DFT results

formula  symmetry  case  method  remark  result
PtPI  -  isolated sheet, in-plane strain: +1%, biaxial  DFT (PBE)  -  ΔE vs. the undeformed cell 1.830 meV atom⁻¹; mean in-plane 2D stress (positive = tensile) 0.740 N/m
rock-salt TiN  -  +1% biaxial strain parallel to (001)  MEAM (force field)  -  ΔE vs. the undeformed cell 4.035 meV atom⁻¹; average in-plane normal stress (+ tensile, − compressive) 6.630 GPa
CaSrTi2O6  P4mm  +1.5% biaxial strain in the (001) plane  rigid-ion Morse (force field)  doubtful  ΔE vs. the undeformed cell 4.433 meV atom⁻¹; average in-plane normal stress (+ tensile, − compressive) 3.933 GPa
SnGe  R-3m  +0.75% uniaxial strain along [11-20]  PET-MAD-S 1.6 (machine-learned potential)  -  ΔE vs. the undeformed cell 0.365 meV atom⁻¹; uniaxial stress (tension positive) 0.522 GPa
Sc6InN7  R-3m  +2.25% uniaxial strain along [11-20], other dimensions held  DFT (PBE)  -  ΔE vs. the undeformed cell 6.739 meV atom⁻¹; uniaxial stress (tension positive) 8.277 GPa
Fe  I4/mmm  -1.2% [001] uniaxial strain  EAM (force field)  doubtful  ΔE vs. the undeformed cell 0.258 meV atom⁻¹; uniaxial stress (tension positive) -0.560 GPa
FeNiGe  P63/mmc  +2.4% biaxial strain parallel to (11-20)  DFT-LDA  doubtful  ΔE vs. the undeformed cell 10.04 meV atom⁻¹; average in-plane normal stress (+ tensile, − compressive) 5.598 GPa
ordered Zr0.25Ti0.75N  Cmmm  -0.8% biaxial strain parallel to (001)  PET-MAD-S 1.6 (machine-learned potential)  -  ΔE vs. the undeformed cell 2.027 meV atom⁻¹; average in-plane normal stress (+ tensile, − compressive) -3.941 GPa
CuIn5Se8  P-42m  +1% biaxial strain parallel to (001)  DFT (PBEsol)  -  ΔE vs. the undeformed cell 0.575 meV atom⁻¹; average in-plane normal stress (+ tensile, − compressive) 0.446 GPa
TaVN2  P-6  +1.5% uniaxial strain along [0001]  rev-vdW-DF2  -  ΔE vs. the undeformed cell 4.132 meV atom⁻¹; uniaxial stress (tension positive) 8.633 GPa
ordered Sn0.3Si0.7  R3m  -1.6% biaxial strain parallel to (0001)  GFN1-xTB (tight binding)  -  ΔE vs. the undeformed cell 5.511 meV atom⁻¹; average in-plane normal stress (+ tensile, − compressive) -2.257 GPa
TiSi2O6  C2  -0.75% biaxial strain parallel to (001)  PET-MAD-S 1.6 (machine-learned potential)  -  ΔE vs. the undeformed cell 0.300 meV atom⁻¹; average in-plane normal stress (+ tensile, − compressive) -0.402 GPa